Calculated properties

monoclinic La₂HfZn₃In₆ in C2/m; PET-MAD-S 1.6 (machine-learned potential); aggregate shear-wave velocity V_S 1.837 km s⁻¹; θ_D^el 213.5 K
Mg3CdB8 in P6/mmm; BEEF-vdW; aggregate shear-wave velocity V_S 5.158 km s⁻¹; θ_D^el 788.6 K